Within LDA, polar orthorhombic (Pca2_1) ZrO2, Al on 6.25% of cation sites, Si on 3.12% of cation sites, compensating O vacancies on 1.56% of O sites (fully relaxed, single Zr29Al2SiO63 SQS) (remark: not checked against measurements; the polar phase is strongly distorted) is found to have a lattice constant a of 5.188 Å, a lattice constant b of 4.973 Å and a lattice constant c of 5.011 Å.
Within RPBE//rev-vdW-DF2, the dissociation of adsorbed COOH into adsorbed CO2 and H on Mo/Si-terminated tetragonal MoSi2(110) (remark: not checked against measurements) is found to have a reaction energy (each species adsorbed separately) of -0.01 eV.
Within r2SCAN+rVV10, adsorbed W(CO)6 on the hydroxylated (-111) surface of monoclinic ZrO2, with 4.5 bridging OH groups per nm² (intact molecule, surface coverage 0.75 nm^-2) is found to have a deformation energy of the surface of 0.03 eV, a deformation energy of the adsorbate of 0.03 eV, an interaction energy of the deformed adsorbate and surface of -0.79 eV and a nonlocal dispersion term of the adsorption energy of -0.44 eV.
Substitutional W on the Si sublattice paired with a single Si vacancy in tetragonal Si3W5 (space group I4/mcm) was studied in r²SCAN (remark: this method missed its lab check on diffusion in compounds), where its effective formation energy (stoichiometric crystal at 300 °C) equals 1.24 eV.
One N2 molecule in amorphous SiOCN with 11 at.% H (Si40O40N18C10H14 model) (most stable location in one simulation box, center-to-nearest-atom distance in undisturbed glass: 2.93 Å, shortest contact: N···H 2.34 Å) was studied in r2SCAN+rVV10 (remark: not checked against measurements; the glass is a bond-switching model; for the intact gas, which may also react with the glass), where its solution energy (from the free gas, negative if bound) equals -0.31 eV and its zero-point correction to the solution energy equals 0.02 eV.
A Zn atom (bonded to 3 O at 1.84 to 1.90 Å) in amorphous InGaZnO4 of low density (5.24 g/cm³) (defect-free, quenched sample 4) was studied in r²SCAN (remark: such values missed their lab check; a learned potential made the glass), where its quadrupole coupling C_Q of ⁶⁷Zn equals 54.9 MHz and its field-gradient asymmetry η equals 0.19.
aqueous [Hf(HO2)(OH)(H2O)5]²⁺ (distorted dodecahedral, singlet, ligand bound by 1 O and 1 OH, protonated at coordinated O; ligand, in any protonation state: peroxide) was studied in B3LYP-D4/C-PCM with no outer waters, where its highest harmonic wavenumber equals 3848 cm-1.
Within RPBE//r2SCAN+rVV10, the reaction GaCl(g) → GaCl* (adsorption of a growth species) on bare c(4×4)β-reconstructed GaAs(001) surface (slab model with a 1.28 nm² lateral cell) (remark: not checked against measurements; includes a rearrangement of the surface) is found to have an adsorption energy (negative if bound) of -0.23 eV.